DFT results

crystal & symmetry & functional & magnetic moment [μB per atom] \\
\hline
AgHg2InSe4 & I-42m & r²SCAN & 0.00 \\
CdHg$_{11}$Cs$_{12}$Sb$_{12}$Se$_{36}$ & Cm & HSEsol & 0.00 \\
Ta$_{15}$Sr$_{8}$PO$_{48}$ & P1 & HSEsol & 0.00 \\
Hg$_{2}$AgBS$_{4}$ & Pmn2$_{1}$ & r2SCAN+rVV10 & 0.00 \\
HfLa$_{6}$O$_{12}$ & R$\bar{3}$ & r²SCAN & 0.11 \\
TiSeBr & P21/m & r2SCAN+rVV10 & 0.00 \\
AlCo$_{3}$Fe$_{2}$ & P$\bar{3}$m1 & r²SCAN & 1.67 \\
N$_{2}$S$_{3}$O$_{2}$ & C2/c & r2SCAN+rVV10 & 0.00 \\
CaLu2Se4 & Pnma & r²SCAN & 0.00 \\
Ti$_{3}$Na$_{2}$O$_{7}$ & P2$_{1}$/m & r2SCAN+rVV10 & 0.00 \\
LiCuIn2Se4 & I-4 & HSE06+D3 & 0.00 \\
BiTi & P4/nmm & rev-vdW-DF2 & 0.00 \\
AlFe$_{8}$ & R$\bar{3}$ & r²SCAN & 2.24 \\
Ga2GeSe & I-42d & HSE06 & 0.00 \\
SnBaLi$_{2}$Te$_{4}$ & I$\bar{4}$2m & HSE06+D3 & 0.00 \\
AuHg$_{4}$Cu$_{8}$Si$_{3}$Te$_{8}$Se$_{8}$ & C2 & r2SCAN+rVV10 & 0.00 \\